| compound | space group | system | functional | frequency of the lowest Γ-point optical mode (negative values denote imaginary frequencies) [1/cm] |
|---|---|---|---|---|
| Na2KP | Fm-3m | - | optPBE-vdW | 128.2 |
| MoVS4 | Pm | on the lattice of ZrMoS4 | r2SCAN+D3(BJ) | 149.0 |
| CoAuCu | P3m1 | +3% biaxial strain in the (11-20) plane | r2SCAN | 46.96 |
| Al2S2BrI | Pmm2 | - | rVV10 | 67.01 |
| Ti4N3 | Cmmm | -2.25% uniaxial strain along [010] | MACE-MPA-0 (machine-learned potential) | 187.2 |
| HgAu2SiTe4 | I-42m | - | PBEsol | 16.02 |
| MnHf3O | Pm-3m | - | HSE06 | 120.5 |
| AlAg2Pd2 | I4/mmm | +4.5% shear strain between [100] and [001] | PBEsol | 81.09 |